Q: What does rev-vdW-DF2 give for the elementary step MoO2Cl2* → MoOCl2* + O* on B-covered Mo(321) with 16.2 preadsorbed B atoms per nm² (1.11 nm² cell) (remark: this method missed its lab check on clean surfaces' barriers; the search may have missed a lower arrangement of the layer)?
A: The energy of the transition state relative to the gas-phase reactant is -2.31 eV and the energy of the transition state less that on the clean surface, both relative to the gas is 3.58 eV.

Task: estimate the RPBE//rev-vdW-DF2 result for the reaction Ru(hfac)2(CO)2* → Ru(hfac)(CO)2* + hfac* on Ru(0001) precovered with 5.0 O per nm² (1.59 nm² cell, hfac: hexafluoroacetylacetonate) (remark: the barrier may be too high, as the path starts above the reactants' lowest state; any barrier to entering the layer is left out; DFT didn't follow the whole path).
Answer: energy of the transition state relative to the gas-phase reactant 2.63 eV